Calculated properties

According to r²SCAN, AuNi₂Sc₃ (P4/mmm, tetragonal) has a rigidity modulus of 43.4 GPa, a Young's modulus of 116 GPa, a Poisson's coefficient ν of 0.33, a crystallographic density Dx of 7.38 g/cc, a modulus of hydrostatic compression of 116 GPa and a universal anisotropy of 0.02.

At the r²SCAN level, CsTl (Fddd, orthorhombic) shows a mean Bader atomic volume of cesium of 47.9 Å^3 and a mean Bader atomic volume of thallium of 49.5 Å^3.

According to r²SCAN, Sr2Pd15Au2 (R-3m) has an unscreened plasma frequency of 2.74 eV, a vF,rms of 2.12 ×10⁵ m/s, a ρλ of 16.5 ×10⁻¹⁶ Ω m², a minimum unscreened plasma frequency of 2.38 eV, a maximum plasma energy ħω_p of 2.90 eV and a ρ × λ (best axis) of 15.5 ×10⁻¹⁶ Ω m².

According to r²SCAN, MoS₂Se₄W₂ (P3m1, trigonal) has a r²SCAN bandgap excluding SOC of 0.80 eV.